DFT results

Compound; Symmetry; Functional; Result
monoclinic ordered Cs1.5Rb0.5AuBi; No. 6; r2SCAN meta-GGA; wavenumber of the lowest-lying optical phonon at the Brillouin zone centre (negative if imaginary) 17.05 cm-1
tetragonal Sc2TiGaC; No. 123; SCAN; near-Fermi-level density of states (DOS, window half-width ≈ 0.2 eV) 0.453 states/eV per atom
B2Al4N5P; P3m1; r2SCAN meta-GGA; wavenumber of the lowest-lying optical phonon at the Brillouin zone centre (negative if imaginary) 44.56 cm-1
rhombohedral YBiO3; No. 161; r2SCAN meta-GGA; "cell parameter a 6.054 Å; lattice constant c 15.02 Å; mass density 7.226 g cm⁻³; average distance from each atom to its closest neighbor 2.220 Å"